Calculations on hexagonal BaSnTe (P-6m2, No. 187) with PET-OMat-S (machine-learned potential) yield a GH of 7.88 GPa, a Young's modulus E in the Hill approximation of 21.58 GPa, an elastic stiffness coefficient c11 of 48.27 GPa, an elastic stiffness coefficient c12 of 39.25 GPa, an elastic stiffness coefficient c13 of 15.80 GPa and an elastic stiffness coefficient c33 of 30.59 GPa.
Calculations on orthorhombic V3Cu (Cmmm, No. 65) with PET-OMAD-S (machine-learned potential) yield a GH of 53.43 GPa, a Young's modulus E in the Hill approximation of 145.2 GPa, a ν (Hill average) of 0.359, a longitudinal sound velocity vl (polycrystalline) of 5.810 km/s, a shear sound speed (polycrystalline) of 2.724 km/s and a ΘD (elastic) of 393.6 K.
With DFT (PBEsol), we obtain for monoclinic IrSiSe (P2_1/c, No. 14) a GH of 91.63 GPa, a Young's modulus E in the Hill approximation of 231.2 GPa, a ν (Hill average) of 0.262, a longitudinal sound velocity vl (polycrystalline) of 5.403 km/s and a shear sound speed (polycrystalline) of 3.070 km/s.
Calculations on orthorhombic Zr2Zn3Ge (Pmm2, No. 25) with SevenNet-0 (machine-learned potential) yield a GH of 26.32 GPa, a Young's modulus E in the Hill approximation of 73.02 GPa, a ν (Hill average) of 0.387, a longitudinal sound velocity vl (polycrystalline) of 4.481 km/s, a shear sound speed (polycrystalline) of 1.922 km/s and a ΘD (elastic) of 248.9 K.